Calculated properties

rev-vdW-DF2 run on reaction Ru(PhEt)(chd)* → Ru(cyclo[C(CHCH3)CHCHCHCHCH])(chd)* + H* on Ru(0001), PhEt: ethylbenzene, chd: 1,3-cyclohexadiene (remark: this method missed its lab check) finished: forward activation barrier from the adsorbed reactant = 0.29 eV, TS energy vs. gas-phase reactant = -1.66 eV
optB88-vdW//rev-vdW-DF2 run on the reaction CH3NC(CH3)NCH2* → CH2NC(CH3)NCH2* + H* on Ni-terminated δ-Ni2Si(100) (axes b < a < c) (remark: the same calculation in rev-vdW-DF2 missed its lab check) finished: forward activation barrier from the adsorbed reactant = 1.21 eV, TS energy vs. gas-phase reactant = -1.54 eV
rev-vdW-DF2 run on the reaction SiBrN(CH3)2* → N(CH3)2* + SiBr* on Si-terminated hexagonal MoSi2(10-11) (remark: this method missed its lab check; the saddle has no imaginary mode on a rigid slab; the surface itself rearranges) finished: forward activation barrier from the adsorbed reactant = 0.46 eV
rev-vdW-DF2 run on surface reaction CCHCH2CCCH2CHC_ads → CCHCH2CCCHCHC_ads + H_ads on single-crystal Ir(211) (remark: this method missed its lab check) finished: forward activation barrier from the adsorbed reactant = 0.60 eV
rev-vdW-DF2 run on surface reaction BHI_ads → BI_ads + H_ads on single-crystal Mo(110) (remark: this method missed its lab check; the barrier may be far too high, as the path may not begin at the reactant's lowest pose; only an estimate, as no saddle converged) finished: forward activation barrier from the adsorbed reactant = 0.36 eV
rev-vdW-DF2 run on reaction Ti(N(CH3)2)2* → Ti(N(CH3)2)* + N(CH3)2* on Si-terminated C54-TiSi2(111) (remark: this method missed its lab check) finished: forward activation barrier from the adsorbed reactant = 0.23 eV
rev-vdW-DF2 run on the reaction CH3NC(CH2)N* → CH2CN* + CH3N* on Al-terminated RuAl(100) (remark: this method missed its lab check) finished: forward activation barrier from the adsorbed reactant = 1.36 eV
r²SCAN+rVV10//rev-vdW-DF2 run on the reaction Rh(cyclo[C(CHCH3)CHCHCHCH])(cod)* → Rh(cod)* + cyclo[C(CHCH3)CHCHCHCH]* on Rh(111), cod: 1,5-cyclooctadiene (remark: the same calculation in rev-vdW-DF2 missed its lab check; the slab's lower magnetic state isn't used) finished: forward activation barrier from the adsorbed reactant = 0.04 eV
rev-vdW-DF2 run on reaction Al(iPr-amd)Cl* → AlCl* + iPr-amd* on Al/Co-terminated CoAl(110), iPr-amd: N,N'-diisopropylacetamidinate (remark: this method missed its lab check; the program warned about an electronic state) finished: forward activation barrier from the adsorbed reactant = 0.75 eV
rev-vdW-DF2 run on the reaction WO((CH3)3CN)* → W((CH3)3CN)* + O* on W(110) (remark: this method missed its lab check; the saddle has no imaginary mode on a rigid slab; the barrier may be too low, as DFT didn't follow the whole path) finished: forward activation barrier from the adsorbed reactant = 1.00 eV
RPBE//rev-vdW-DF2 run on WOI* → WO* + I* on the Si-terminated tetragonal WSi2(112) surface (remark: the surface itself rearranges) finished: forward activation barrier from the adsorbed reactant = 0.56 eV
rev-vdW-DF2 run on the reaction CO* → C* + O* on Si-terminated NiSi2(111) (remark: this method missed its lab check) finished: forward activation barrier from the adsorbed reactant = 1.52 eV, TS energy vs. gas-phase reactant = 1.26 eV